Simulation summary

DD-PBE0 gives O interstitial in amorphous InGaZnO$_4$ (site hosting a peroxo group at net defect charge 0, with Ga–O (1.84 Å) and In–O (2.18 Å) bonds to one atom and two Zn–O bonds (1.98, 2.02 Å) to the other) (remark: a learned potential made the glass; not checked against measurements, and a related check on crystals missed; one site in one model) a (0/2−) CTL below the CBM of 1.40 eV and a (0/2−) CTL above the VBM of 2.20 eV.
DD-PBE0 gives a-InGaZnO (In:Ga:Zn = 2:1:1) with one O atom replaced by N (at an O site with original bond lengths of 1.83 and 1.88 Å (Ga–O) and 2.12 Å (In–O)) (remark: a learned potential made the glass; not checked against measurements, and a related check on crystals missed; one site in one model) a (1+/1−) CTL below the CBM of 1.03 eV and a (1+/1−) CTL above the VBM of 2.13 eV.